First-principles data

Task: estimate the rev-vdW-DF2 result for the decomposition of surface-bound BH<sub>3</sub> to surface-bound BH<sub>2</sub> and H on Mo(321) with 7.2 coadsorbed Br atoms per nm² (1.11 nm² cell) (remark: this method missed its lab check on clean surfaces' barriers).
Answer: forward barrier E<sub>a</sub>,fwd, referenced to the adsorbed reactant 0.04 eV, activation barrier for the back reaction starting from separately adsorbed products 0.53 eV and E<sub>TS</sub>(covered) − E<sub>TS</sub>(clean), both relative to the gas phase 0.47 eV

Q: What does rev-vdW-DF2 give for the reaction SiCl4* → SiCl3* + Cl* on Si-terminated CoSi2(111) precovered with 1.8 PF3 per nm² (1.12 nm² cell) (remark: this method missed its lab check on clean surfaces' barriers)?
A: The forward barrier E<sub>a</sub>,fwd, referenced to the adsorbed reactant is 1.27 eV, the apparent activation energy relative to the gas-phase reactant is 0.78 eV and the E<sub>TS</sub>(covered) − E<sub>TS</sub>(clean), both relative to the gas phase is 0.12 eV.

Q: What does r2SCAN+rVV10//rev-vdW-DF2 give for the elementary step HfH(NH<sub>2</sub>)Cl* → HfHCl* + NH<sub>2</sub>* on HfN(100) with mixed Hf/N termination (remark: the same calculation in rev-vdW-DF2 missed its lab check)?
A: The forward barrier E<sub>a</sub>,fwd, referenced to the adsorbed reactant is 1.26 eV.

Q: What does optB88-vdW//rev-vdW-DF2 give for the reaction Cu(P(CH3)3)(acac)* → Cu(P(CH3)3)* + acac* on Al-terminated θ-CuAl2(001) precovered with 5.5 CH3 per nm² (1.83 nm² cell, acac: acetylacetonate) (remark: the same calculation in rev-vdW-DF2 missed its lab check on clean surfaces' barriers; the surface itself rearranges; the layer rearranges into a higher form than its reference, and a lower one may exist; it may split as it lands; only an estimate, as no saddle converged)?
A: The forward barrier E<sub>a</sub>,fwd, referenced to the adsorbed reactant is 0.09 eV.

Q: What does optB88-vdW//rev-vdW-DF2 give for SiH(CH<sub>3</sub>)<sub>3</sub>* → Si(CH<sub>3</sub>)<sub>3</sub>* + H* on Ir(111) precovered with 1.9 hfac nm⁻² (1.61 nm² cell, hfac: hexafluoroacetylacetonate) (remark: the same calculation in rev-vdW-DF2 missed its lab check on clean surfaces' barriers)?
A: The forward barrier E<sub>a</sub>,fwd, referenced to the adsorbed reactant is 0.04 eV.

Task: estimate the optB88-vdW//rev-vdW-DF2 result for Al(CH<sub>3</sub>)<sub>2</sub>Cl* → Al(CH<sub>3</sub>)Cl* + CH<sub>3</sub>* over NiAl(110) terminated by Al and Ni, acac precoverage 2.4 nm⁻² (1.64 nm² cell, acac: acetylacetonate) (remark: the same calculation in rev-vdW-DF2 missed its lab check on clean surfaces' barriers; the saddle has no imaginary mode on a rigid slab).
Answer: forward barrier E<sub>a</sub>,fwd, referenced to the adsorbed reactant 0.56 eV and apparent activation energy relative to the gas-phase reactant -0.69 eV

Q: What does RPBE//rev-vdW-DF2 give for the reaction HCOOH* → COOH* + H* on Ru(0001) precovered with 1.9 (MeCp) per nm² (1.59 nm² cell)?
A: The forward barrier E<sub>a</sub>,fwd, referenced to the adsorbed reactant is 0.53 eV and the activation barrier for the back reaction starting from separately adsorbed products is 1.17 eV.

Q: What does r2SCAN+rVV10//rev-vdW-DF2 give for the elementary step Rh(cyclo[CCHCHCHCH])(C<sub>2</sub>H<sub>4</sub>)<sub>2</sub>(ads) → Rh(C<sub>2</sub>H<sub>4</sub>)<sub>2</sub>(ads) + cyclo[CCHCHCHCH](ads) on the Rh(100) surface (remark: the same calculation in rev-vdW-DF2 missed its lab check; an adsorbate's ring lies on the surface, and has nearly left its metal; the saddle has no imaginary mode on a rigid slab)?
A: The forward barrier E<sub>a</sub>,fwd, referenced to the adsorbed reactant is 0.55 eV.

Task: estimate the RPBE//rev-vdW-DF2 result for the reaction Al(iPr-amd)Cl2* → Al(iPr-amd)Cl* + Cl* on Al/Cu-terminated η2-CuAl(001) (axes b < c < a) (iPr-amd: N,N'-diisopropylacetamidinate) (remark: the reactant is unbound in this method, so this means little; the top lies below the separated reactants or products).
Answer: forward barrier E<sub>a</sub>,fwd, referenced to the adsorbed reactant -0.02 eV

Q: What does RPBE//rev-vdW-DF2 give for the reaction Ru(C6H6)(chd)* → Ru(cyclo[CH2CHCHCHCHCH])(C6H6)* + H* on Al-terminated RuAl(100) precovered with 14.9 Al per nm² (1.61 nm² cell, chd: 1,3-cyclohexadiene) (remark: the barrier may be too high, as the path starts above the reactants' lowest state; the layer is metastable; the barrier may be too low, as DFT didn't follow the whole path; the reactant is unbound in this method, so this means little)?
A: The forward barrier E<sub>a</sub>,fwd, referenced to the adsorbed reactant is 0.81 eV.

Q: What does optB88-vdW//rev-vdW-DF2 give for dissociation of adsorbed SiH<sub>4</sub> into adsorbed SiH<sub>3</sub> and adsorbed H on Ni-terminated δ-Ni<sub>2</sub>Si(100), axes ordered b < a < c, at a PF<sub>3</sub> precoverage of 2.9 nm⁻² (1.05 nm² cell) (remark: the same calculation in rev-vdW-DF2 missed its lab check on clean surfaces' barriers)?
A: The forward barrier E<sub>a</sub>,fwd, referenced to the adsorbed reactant is 0.03 eV, the apparent activation energy relative to the gas-phase reactant is -1.52 eV and the E<sub>TS</sub>(covered) − E<sub>TS</sub>(clean), both relative to the gas phase is -0.07 eV.

Q: What does optB88-vdW//rev-vdW-DF2 give for the reaction Sc(Me-amd)Cp2* → Sc(CH3NC(CH3)NCH2)Cp2* + H* on Al/Sc-terminated Al3Sc(111) precovered with 3.4 C2H5 per nm² (2.03 nm² cell, Me-amd: N,N'-dimethylacetamidinate) (remark: the same calculation in rev-vdW-DF2 missed its lab check on clean surfaces' barriers)?
A: The forward barrier E<sub>a</sub>,fwd, referenced to the adsorbed reactant is 1.29 eV and the apparent activation energy relative to the gas-phase reactant is 0.21 eV.

Q: What does r2SCAN+rVV10//rev-vdW-DF2 give for the AlI–Cl bond-breaking step AlClI* → AlI* + Cl* on Al-terminated D023-ZrAl<sub>3</sub>(110) (remark: the same calculation in rev-vdW-DF2 missed its lab check)?
A: The forward barrier E<sub>a</sub>,fwd, referenced to the adsorbed reactant is 0.36 eV.

Task: estimate the rev-vdW-DF2 result for the reaction IrCl3* → IrCl2* + Cl* on Si-terminated IrSi(011) (axes b < a < c) precovered with 3.8 N(CH3)2 per nm² (1.57 nm² cell) (remark: this method missed its lab check on clean surfaces' barriers; the layer rearranges into a higher form than its reference, and a lower one may exist; an adsorbed state may be short-lived; it may split as it lands; the saddle has no imaginary mode on a rigid slab; an earlier saddle may be higher).
Answer: forward barrier E<sub>a</sub>,fwd, referenced to the adsorbed reactant 0.09 eV

Q: What does optB88-vdW//rev-vdW-DF2 give for AlCl* dissociation to Al* and Cl* on Al-terminated Ni<sub>2</sub>Al<sub>3</sub>(10-11) (remark: the same calculation in rev-vdW-DF2 missed its lab check; the saddle has no imaginary mode on a rigid slab)?
A: The forward barrier E<sub>a</sub>,fwd, referenced to the adsorbed reactant is 0.39 eV and the apparent activation energy relative to the gas-phase reactant is -1.80 eV.

Task: estimate the optB88-vdW//rev-vdW-DF2 result for the reaction Ti(N(CH3)2)3(Cp)* → Ti(N(CH3)2)2(Cp)* + N(CH3)2* on Si-terminated C54-TiSi2(111) precovered with 8.8 Cl per nm² (1.82 nm² cell) (remark: the same calculation in rev-vdW-DF2 missed its lab check on clean surfaces' barriers; the surface itself rearranges; the layer rearranges into a lower form than its reference; an adsorbed state may be short-lived; counts from the reactant's rearranged layer; the top may be too high, as its layer is in a higher form than the reactant's; may include a further rebuilding of the surface).
Answer: forward barrier E<sub>a</sub>,fwd, referenced to the adsorbed reactant 0.99 eV

Task: estimate the RPBE//rev-vdW-DF2 result for the reaction MoH2Cp2* → MoH2(Cp)* + (Cp)* on Mo/Si-terminated tetragonal MoSi2(110).
Answer: forward barrier E<sub>a</sub>,fwd, referenced to the adsorbed reactant 0.21 eV and apparent activation energy relative to the gas-phase reactant -0.58 eV

Task: estimate the r2SCAN+rVV10//rev-vdW-DF2 result for scission of a ring bond in cyclo[CCHCH(O)CHCH]*, yielding CHCCHCHCHO*, on Pt(111) (remark: the same calculation in rev-vdW-DF2 missed its lab check).
Answer: forward barrier E<sub>a</sub>,fwd, referenced to the adsorbed reactant 0.90 eV

Q: What does optB88-vdW//rev-vdW-DF2 give for the reaction HfCp2Cl2* → Hf(cyclo[CCHCHCHCH])CpCl2* + H* on Si-terminated HfSi(210) (axes b < c < a) (remark: the same calculation in rev-vdW-DF2 missed its lab check)?
A: The forward barrier E<sub>a</sub>,fwd, referenced to the adsorbed reactant is 0.83 eV and the apparent activation energy relative to the gas-phase reactant is -1.24 eV.